Computed values

| formula | symmetry | system | method | result |
|---|---|---|---|---|
| monoclinic SbO₂IF₈ | P2₁/c | pressure: 4 GPa | r²SCAN+D3(BJ)-ATM | calculated Eg 3.40 eV |
| trigonal Bi₂Zn₂Ba | P-3m1 | - | BEEF-vdW | DOS within ~0.2 eV of EF 0.122 states/eV per atom |
| In2Bi2Se5 | P-3m1 | - | r²SCAN+rVV10 | formation energy from the elements -0.48 eV per atom |
| tetragonal GaTa₄B | P4/mcc | - | v2-sregTM | calculated Eg 0.00 eV |
| trigonal Co₈MoWTi₂ | P3m1 | +3.6% shear, axes [0001] and [1-100] | EAM (force field) | strain energy Es 2.641 meV per atom; shear stress 1.804 GPa |
| cubic CdRuBa₂O₆ | Fm-3m | with the lattice vectors of Ba₂RuZnO₆ | HSE06 | calculated Eg 0.00 eV |
| orthorhombic SnHf₂O | Fdd2 | pressure: 2 GPa | HSE06 | calculated Eg 0.00 eV |
| rhombohedral AlIn₅YN₇ | R3m | +1% (0001) biaxial strain | r2SCAN | strain energy Es 2.933 meV per atom; ⟨σ∥⟩ (tension positive) 4.078 GPa |